First-principles data

the reaction cyclo[CCHCHCHCH]* → cyclo[CCCHCHCH]* + H* on Al-terminated θ-CuAl2(001) was studied in RPBE//rev-vdW-DF2 (remark: the surface itself rearranges), where its activation energy from the adsorbed reactant equals 1.26 eV.
Within rev-vdW-DF2, the reaction IrCl* → Ir* + Cl* on Ir(111) precovered with 7.8 CO per nm² (1.03 nm² cell) (remark: this method missed its lab check on clean surfaces' barriers; the layer rearranges into a higher form than its reference, and a lower one may exist) is found to have an activation energy from the adsorbed reactant of 1.38 eV, a reverse activation barrier from the separately adsorbed products of 0.64 eV and a transition-state destabilisation relative to the clean surface, both energies referenced to the gas (positive = less stable) of 0.95 eV.
Within rev-vdW-DF2, the elementary step AlH2(CH3)* + * → AlH2* + CH3* on Al-terminated RuAl(100) (remark: this method missed its lab check) is found to have an activation energy from the adsorbed reactant of 1.18 eV and a saddle-point energy with respect to the gaseous reactant of -1.23 eV.
the SiICH2CHCH2* → CH2CHCH2* + SiI* reaction on nickel-terminated δ-Ni2Si(100) (axes b < a < c) was studied in optB88-vdW//rev-vdW-DF2 (remark: the same calculation in rev-vdW-DF2 missed its lab check; the saddle has no imaginary mode on a rigid slab; an earlier saddle may be higher), where its activation energy from the adsorbed reactant equals 0.69 eV.